Calculated properties

According to PET-OMat-S (machine-learned potential), half-Heusler ZnNiSb (remark: without LO-TO splitting) has a highest optical phonon frequency at Γ of 195 cm⁻¹. At the AM05 level, MnSO4 (Cmcm) (no spin) shows a ΔE vs. FM start of 2236 meV per Mn atom. According to PBE+D3(BJ), Sn3S5Se (P3m1, trigonal) (+1.5% biaxial strain in the (0001) plane, other dimensions held) has a strain-induced change in total energy of 4.646 meV/atom and a mean in-plane stress σ∥ (positive = tensile) of 2.158 GPa. At the PET-MAD-S 1.6 (machine-learned potential) level, Hg4CdSSe4 (Imm2, orthorhombic) shows a compression modulus of 48 GPa. At the PBE level, cobalt monoaluminide (P63/mmc, hexagonal) (on the lattice of CoCu) (remark: doubtful) shows a magnetic moment per atom of 0.04 μB per atom. At the PET-OMAD-S (machine-learned potential) level, WTi4C5 (R-3m) shows a volume of 9.9 Å^3/atom. According to PBE, Ge2Si3 (Cm, monoclinic) (at 2 GPa) has a hole effective mass (harmonic mean over directions) of 0.165 m_0. According to PBE, PtAl (R-3m) (remark: doubtful: it includes the strain energy of another functional's geometry) has an E − E(P213) of 252.2 meV/atom.